First-principles data

Calculations on Y2Se3 (R-3m) with r2SCAN+D4 yield a V/N of 29 Å³/atom.
With r2SCAN+rVV10, we obtain for the (110) surface of Cs2AgSbCl6 double perovskite (Fm-3m) a surface energy σ of 0.3 J/m².
Calculations on Ho₃Zr₂Sb₃ (P6₃/mcm, no. 193) with r2SCAN+rVV10 yield a compression modulus of 92 GPa.
Calculations on Pr₂ZnBi₄(1 1 3) (P4̄m2, no. 115) with r2SCAN+rVV10 yield a WF of 4.2 eV.
Calculations on the (302) surface of PbIn2S4 (Pnma) with r2SCAN+rVV10 yield a surface energy σ of 0.6 J/m².
With r2SCAN, we obtain for the (110) surface of La2CuO4 (Cmce) a WF of 3.1 eV.
With r2SCAN, we obtain for Ba₇CdGa₃₂O₅₆ (C2, no. 5) an E_form of -2.2 eV per atom.
Calculations on BaCu₃Si₂ (C2/m, no. 12) with r2SCAN yield an E_form of -0.2 eV per atom.
Calculations on Sr8Y3BiCu8Nb4O32 (P1) with r2SCAN+U yield an E_form of -2.6 eV per atom.
Calculations on Sc2HfN2 (R-3m) (no spin) with r2SCAN yield a ρ_calc of 6.95 g/cc, a cohesive energy per atom of 6.46 eV per atom and a total density of states (TDOS) at EF of 0.506 per eV per atom.
With r2SCAN+U, we obtain for Fe₃CrV₄O₁₆ (P2/m, no. 10) (remark: with most of the surface rearranged) a weighted surface energy of the Wulff shape of 0.71 J/m², a fraction of the Wulff shape covered by the predominant {hkl} family of 37 %, an equilibrium crystal shape (ECS) flatness of 1.13, an elongation of the Wulff polyhedron of 1.49, a Wadell sphericity of the Wulff polyhedron of 0.87 and a formation energy ΔEf for a 5 nm crystallite of -2.070 eV per atom.
Calculations on Ba2YCu4O8 (Cmmm) with r2SCAN yield an E_form of -1.9 eV per atom.